DFT results

formula & space group & case & functional & remark & result \\
\hline
4H-SiC & - & (P$_\text{Si}$ + N$_\text{i}$) complex, 4H polytype, charge +1, C1 symmetry, atom: the defect's P, with 4 C as neighbours & r2SCAN meta-GGA & - & on-site force constant (stiffest axis, with all other atoms held) 40.1 eV/Å²; on-site force constant (middle axis, with all other atoms held) 31.3 eV/Å²; on-site force constant (softest axis, with all other atoms held) 29.9 eV/Å² \\
reaction Cu(cod)* → Cu* + cod* on Al/Cu-terminated θ-CuAl2(101) & - & cod: 1,5-cyclooctadiene & optB88-vdW//rev-vdW-DF2 & this method puts whole depositions too far uphill & reaction energy (each species adsorbed separately) -0.01 eV \\
OH-terminated m-ZrO$_2$($\bar{1}$11) (4.5 bridging OH nm⁻²) & - & F atom (bonded to C; accepting an H bond from O; one of 3 alike) of intact adsorbed hexafluorobutadiene, coverage = 0.75/nm2 & PBEsol ΔSCF on r²SCAN+rVV10 geometries & its lab check passed, but had no case like this; less sure, as electrons probably drifted into a level that the hole pulls down & core-level F 1s binding energy (from the vacuum level of the adsorbate-free surface, calibrated to one measured line) 691.41 eV \\
c-Si & - & (Au$_\text{Si}$ + In$_\text{Si}$) complex, charge -1, spin 1/2, about Cs symmetry, nucleus: Si with 3 Si at 2.32 to 2.36 Å and 1 Au at 2.38 Å, with the most spin, mean of 2 alike & HSE06 hybrid DFT & the isotropic part lacks core polarization & principal ²⁹Si hyperfine value (smallest in size) -75.5 MHz; principal ²⁹Si hyperfine value (middle in size) -77.0 MHz; principal ²⁹Si hyperfine value (largest in size) -144 MHz \\
*CH$_3$CH$_2$I → *C$_2$H$_5$ + *I on Mo(110) predosed with iodine to 5.3 atoms nm⁻² & - & slab cell with a surface area of 1.12 nm² & rev-vdW-DF2 & this method missed its lab check on clean surfaces' barriers; the layer rearranges into a higher form than its reference, and a lower one may exist & reverse activation barrier from the separately adsorbed products 1.61 eV \\
N vacancy near the interface of Si$_3$N$_4$ on polar GaN surfaces & - & N-face (000$\bar{1}$) GaN/a-Si$_3$N$_4$ interface 2, site 3.7 Å into the Si$_3$N$_4$, bonded to 3 Si & HSE06 hybrid DFT & one site in one model; includes a wider rearrangement of the stack; not converged with the cell's size; this method missed its lab check; includes rebonding & vertical level above valence band of GaN (charge +2 to +1) 2.72 eV; relaxation energy after the vertical transition (charge +2 to +1) 1.61 eV; mass-weighted displacement ΔQ between the charge states (+2/+1) 14.6 amu^½ Å \\
Ta(110)/wz-Zn$_{0.67}$Mg$_{0.33}$O(0001)/Ta(110) heterostructure under short-circuit conditions & - & 8 cation planes thick, ordered alloy with zigzag chains of the minority cation, bcc Ta strained to the film, single domain & r²SCAN+rVV10 & not checked against measurements & mean out-of-plane polar cation-anion offset in the bulk 0.61 Å \\
HF-mediated Ta–O bond scission in the Ta$_2$O$_5$ model cluster TaO(OH)$_2$-OTaO(OH)$_2$ in water & - & 4 additional explicit waters, etchant concentration 1 mol/L, via initial coordination of the entering group to the metal & LC-ωPBE-D3(BJ)/SMD//B3LYP-D4 & this method missed its lab check; the vibrations don't confirm a saddle; includes the metal's uptake of water; the metal may hold too few waters; forms with a further bridge, which can be much lower, were left out & Gibbs energy of the third transition state relative to the separated reactants (Ta-O breaks, 25 °C) -69.2 kJ/mol \\
wurtzite GaN & P6$_3$mc & (B$_\text{Ga}$ + Mn$_\text{Ga}$) complex, charge -1, C1 symmetry, local vibrational mode: the 7th highest of 7, in a phonon gap & r2SCAN meta-GGA & - & angle of the motion from the c axis (for the defect's B) 62 degrees \\
SiO$_2$ (amorphous, surface OH: 4.1 nm⁻²) & - & band of the Si-O stretch of OH bonded to Si (one mode per cell) at the reacting site after the step O-H* + (O)2Hf(NEtMe)2* → (O)3Hf(NEtMe)* + HNEtMe (earlier: Hf(NEtMe)4 binds at O-H and loses NEtMe as HNEtMe, then the grafted group loses NEtMe as HNEtMe to another O-H), 1.5 nm² per periodic cell & GGA-PBEsol & one small patch, and a learned potential made the glass; the product may have lower forms & mean length of the stretching bonds 1.606 Å \\
Ge(111) with one H bonded to every outermost Ge atom & - & etch step I2(g) → I (on its neighbour I) + I (on the site's own Ge), with the surface's Ge-I parted (the first reaction of I2 near the Ge-Ge back bond of (*Ge)GeI3; once the site has reacted with 2 HI), 1.25 nm² slab cell & transition-state theory on r²SCAN+rVV10 & this method missed its lab check on barriers; another bond may react more easily & log10 of the rate of crossing the barrier in s⁻¹ (from the gas at 1 Torr, per free site, 25 °C) -2.4; log10 of the rate of crossing the barrier in s⁻¹ (from the gas at 1 Torr, per free site, 250 °C) -0.2; log10 of the rate of crossing the barrier in s⁻¹ (from the gas at 1 Torr, per free site, 600 °C) 1.1; log10 of the rate constant of crossing the barrier in s⁻¹ (from the adsorbed state, 25 °C) -2.3; log10 of the rate constant of crossing the barrier in s⁻¹ (from the adsorbed state, 250 °C) 4.3; log10 of the rate constant of crossing the barrier in s⁻¹ (from the adsorbed state, 600 °C) 7.8 \\
baddeleyite-type HfO$_2$ & - & (Y$_\text{Hf}$ + H$_\text{i}$) complex, lowest-energy configuration for each charge state & HSE06 hybrid DFT & not checked against measurements & change in formation energy at a hydrostatic volume change of -1.5% (charge 0) 130 meV; change in formation energy at a hydrostatic volume change of +1.5% (charge 0) -142 meV; change in formation energy at -2% biaxial strain in the (001) plane (charge 0) 352 meV; change in formation energy at +2% biaxial strain in the (001) plane (charge 0) -317 meV; change in formation energy at -1% strain under uniaxial stress along [100] (charge 0) 48 meV; change in formation energy at +1% strain under uniaxial stress along [100] (charge 0) -55 meV \\
tantalum cluster (n = 3) on a monolayer MoSe$_2$ support & - & most favorable stacked or standing-up configuration & r²SCAN+rVV10 & - & shortest Ta-Ta distance within the cluster 2.53 Å; shortest distance to a surface Se atom 2.43 Å; net Bader charge on the cluster 1.48 e; net Hirshfeld spin moment on the cluster 1.0 μB; adhesion energy against the free cluster frozen in this shape (positive if bound) 3.67 eV \\
decomposition of SiH$_2$Cl$_2$* into SiH$_2$Cl* and Cl* over Si-terminated C54 TiSi$_2$(111) with C$_6$H$_6$ preadsorbed at 1.7 × 10¹⁴ cm⁻² & - & slab cell with a surface area of 1.82 nm² & harmonic transition-state theory on RPBE//rev-vdW-DF2 & the saddle has no imaginary mode on a rigid slab & log10 of the backward rate constant in s⁻¹ (300 °C, per site at unit coverages) 7.5; log10 of the reaction probability per collision from the gas (300 °C, if the layer doesn't block it) -8.2 \\
Te-doped GaSb (F-43m, 6.25% of Sb sites substituted, 1.1×10²¹ cm⁻³) & - & non-SOC calculation, ordered array of charge-neutral dopants, undoped r2SCAN+rVV10 cell parameters & HSE06 on r²SCAN geometries & not checked against measurements; the sampled k-points may miss some valleys & Fermi level above the conduction band edge 0.669 eV \\
F- and NH-terminated amorphous Si$_3$N$_4$ (4.3 and 4.3 per nm², respectively) & - & surface N atom (bonded to 2 H and 2 Si; donating an H bond to Br; 0.8 Å below the adsorbate-free surface's top heavy atom) beside reacted HBr (split into Br (with no bond to the surface) and H (on N)), coverage = 0.86/nm2 & HSE06 ΔSCF on r²SCAN+rVV10 geometries & its lab check passed, but had no case like this; one small patch, and a learned potential made the glass; the surface is metastable, as it has a lower form; other products may be lower & core-level N 1s binding energy (from the vacuum level of the adsorbate-free surface, calibrated to one measured line) 404.63 eV; core-level N 1s binding-energy shift (relative to the substrate's own line) 1.72 eV \\
amorphous In-Ga-Zn oxide (In:Ga:Zn = 3:2:1) & - & In atom (bonded to 5 O; to 6 O without the defect; 3.44 Å from the defect) at an O vacancy holding one H (charge -1; as H on metal; the missing O was bonded to 2 In and 2 Ga; nearest metals Ga at 1.7 Å, Ga at 1.9 Å, In at 2.9 Å, In at 3.4 Å and In at 3.4 Å) & r2SCAN meta-GGA & not checked against measurements; a learned potential made the glass; it may ionize in a larger cell; metals trap two of the electrons, and in HSE06 such forms are almost never as stable as charge +1; includes a lasting rearrangement of the glass; without the cell's charged background, about 0.2 eV higher per unit of positive charge; with the core hole its sign may differ & initial-state In 1s binding-energy shift (relative to its element's mean in the defect-free film) 0.38 eV; initial-state In 1s binding-energy shift (relative to the same atom without the defect) 0.25 eV \\
Mg,Ta:HfO$_2$, orthorhombic Pbcn, 3.12% Mg + 6.25% Ta on cation sites & - & fully relaxed, single Hf$_{29}$Ta$_2$MgO$_{64}$ SQS & HSE06 on r²SCAN+rVV10 geometries & not checked against measurements & calculated band gap (counting any defect levels) 5.81 eV \\
a-In–Ga–Zn–O with cation ratio In:Ga:Zn = 1:4:1 & - & O atom (neighbours Ga at 1.88 Å (which has 4 O), Ga at 1.95 Å (4 O), In at 2.19 Å (6 O), In at 2.58 Å (6 O)), non-defective cell, melt-quench realization 7, spectrum broadened by 1 eV, photon energies calibrated using the experimental ZnO peak & r²SCAN with a full core hole & not checked against measurements; a learned potential made the glass & peak cross-section of the O K-edge absorption (1st of 2 peaks) 1.68 Mb; peak cross-section of the O K-edge absorption (2nd of 2 peaks) 0.88 Mb \\
SiO$_2$-covered GaN(1$\bar{1}$00) & - & N vacancy with added 2 H (charge 0; spin moment 1 μB; 0.3 Å into the amorphous SiO2 from the interface; nearest its centre are O at 1.5 Å, H at 1.7 Å and H at 2.2 Å) in a stack & PBEsol on HSE06 geometries & atoms' shifts narrowly missed their lab check; one small model of the interface; atoms move off their sites; a lower structure may be missing & initial-state O 1s binding-energy shift caused by the defect (one atom 1.5 Å from the defect's centre) 1.26 eV; initial-state Si 2p binding-energy shift caused by the defect (one atom 2.3 Å from the defect's centre) -0.36 eV; initial-state Ga 2p binding-energy shift caused by the defect (one atom 2.3 Å from the defect's centre) -0.13 eV; initial-state O 1s binding-energy shift caused by the defect (one atom 2.6 Å from the defect's centre, the lower in value of 2 sorts there) -0.08 eV; initial-state O 1s binding-energy shift caused by the defect (one atom 2.6 Å from the defect's centre, the higher in value of 2 sorts there) 0.10 eV; initial-state Ga 2p binding-energy shift caused by the defect (one atom 2.8 Å from the defect's centre, the lower in value of 2 sorts there) -0.25 eV \\
1H-MoS$_2$ monolayer (free-standing) with one upper-face S replaced by O, plus one P atom & - & - & r²SCAN+rVV10 & r2SCAN+rVV10 missed the one such barrier measured; bonds of the sheet break open & energy relative to the free atom (at the transition state for passing through) 2.60 eV; energy relative to an adatom on the pristine sheet (at the transition state for passing through) 3.39 eV \\
Al$_3$Ru$_2$ & I4/mmm & vacancy-mediated In diffusion, substitutional on the Ru site, paired with V_Ru & PBEsol on r²SCAN geometries & not checked against measurements; an upper bound; activation energies built on it missed their lab check & migration barrier (within the (001) plane) 3.35 eV; upper bound on the migration barrier (in all three dimensions) 6.47 eV; top of the highest hop in which the guest moves (above the lowest guest-vacancy pair) 2.30 eV \\
elementary step H$_2$O* → OH* + H* on Ir(211) precovered with 1.6 cyclopentadienyl groups per nm² & - & slab cell with a surface area of 1.82 nm² & harmonic transition-state theory on r²SCAN+rVV10//rev-vdW-DF2 & the same calculation in rev-vdW-DF2 missed its lab check on clean surfaces' barriers & log10 of the forward rate constant in s⁻¹ (200 °C) 7.9; log10 of the forward rate constant in s⁻¹ (300 °C) 8.7; log10 of the forward rate constant in s⁻¹ (400 °C) 9.3; log10 of the backward rate constant in s⁻¹ (300 °C, per site at unit coverages) 1.4 \\
alpha-Al$_2$O$_3$ & - & (Hf$_\text{Al}$ + V$_\text{Al}$) complex, charge +1, spin 3/2, about C1 symmetry, nucleus: O with 4 Al at 1.85 to 2.09 Å, 2.31 Å from the atom with the most spin & PBEsol on HSE06 geometries & the ground state is unsure & isotropic ¹⁷O hyperfine coupling a -7.77 MHz; axial ¹⁷O hyperfine coupling b (A∥ = a + 2b) -8.54 MHz; quadrupole coupling eQVzz/h of ¹⁷O 3.39 MHz; net spin on the atom (in its Voronoi cell) 0.157 electrons \\
acidic Ge–O hydrolysis (cluster: Ge(OGeH$_3$)(OH)$_2$-OGeH$_3$, model for: GeO$_2$, etchant: aq. H$_3$O⁺) & - & associative attack at 1 molar etchant, with 3 more water molecules included explicitly & r²SCAN-D4/SMD//B3LYP-D4 & this method missed its lab check; in ωB97M-V/SMD it lies below a neighboring minimum, so is no barrier from that side; probably too high, as the hydronium must stay beside the bond & Gibbs energy of the second transition state relative to the separated reactants (H transfer, 25 °C) 36.6 kJ/mol \\
rutile (TiO$_2$) & - & Pd$_\text{Ti}$ defect, total spin moment of 1 μB in the +1 charge state and 0 μB in the 0 charge state & DD-r²SCAN & the same atoms are lower as another defect; depends on the cell's size; such values missed their lab check & effective phonon energy (charge +1, along the +1/0 configuration coordinate) 29 meV; relaxation energy (charge 0, from the geometry of charge +1) 1.01 eV; Huang Rhys factor (charge 0, from the geometry of charge +1) 28; effective phonon energy (charge 0, along the +1/0 configuration coordinate) 30 meV; emission width at 0 K (electron capture at charge +1) 0.49 eV \\
rock salt PbSe & Fm$\bar{3}$m & N$_\text{Se}$ defect & DD-RSH-CAM & this method missed its lab check & highest stable charge 0.00 e; lowest stable charge -1 e \\
the reaction Hf(CH3O)(MeCp)2(NH2)* + H* → Hf(MeCp)2(NH2)* + CH3OH* on Hf/N-terminated HfN(100) & - & - & harmonic transition-state theory on RPBE//rev-vdW-DF2 & the barrier may be too low, as DFT didn't follow the whole path; the barrier may be far too high, as the path may not begin at the reactant's lowest pose & log10 of the forward rate constant in s⁻¹ (200 °C, per site at unit coverages) -19.0; log10 of the forward rate constant in s⁻¹ (300 °C, per site at unit coverages) -13.3; log10 of the forward rate constant in s⁻¹ (400 °C, per site at unit coverages) -9.3; log10 of the backward rate constant in s⁻¹ (300 °C, per site at unit coverages) 2.5 \\
atomic O on the Rh(111) surface & - & the most weakly bound atom of an adsorbed layer of 14.2 O atoms/nm² (8 per cell), with the others left on the surface, most stable site & rev-vdW-DF2 & - & height of O above the clean surface's top atoms 1.30 Å; distance from O to the nearest Rh 1.96 Å; distance from O to the nearest other O of the layer 2.74 Å; Bader charge of O -0.63 e \\
Sc- and F-doped o-Hf$_{0.5}$Zr$_{0.5}$O$_2$ (Pca2₁), Sc on 3.12% of cation sites and F on 1.56% of anion sites & - & cell and ions relaxed to zero stress, single Zr$_{16}$Hf$_{15}$ScO$_{63}$F SQS cell, single-domain state, 1 along the long axis, 3 along P measured from the fluorite phase & r²SCAN+rVV10 & not checked against measurements & piezoelectric constant e33 -1.46 C/m²; piezoelectric constant e31 -1.57 C/m²; piezoelectric constant e32 -1.62 C/m²; piezoelectric constant e15 -0.25 C/m²; piezoelectric constant e24 0.65 C/m² \\
aqueous cleavage of the Si-Si bond of SiF-Si across the dimer of a nine-atom cage cut from Si(100) and capped with H (a cluster model of silicon) by water & - & associative route in pure H₂O, 3 explicit waters in addition to the reactants & B3LYP-D4/C-PCM & this method missed its lab check & Gibbs energy rise at 25 °C (between the two points that set ωB97M-V's barrier) 91.6 kJ/mol \\
HfZrO4 & Pc & La on Zr's site next to Si on Hf's site, polar orthorhombic phase, Hf and Zr in alternate (001) planes, charge -1, C1 symmetry, local vibrational mode: the highest of 3, mainly a stretch of O-Si & RPBE at r²SCAN's lattice & its lab check passed, but had no case like this & harmonic wavenumber 826 cm-1 \\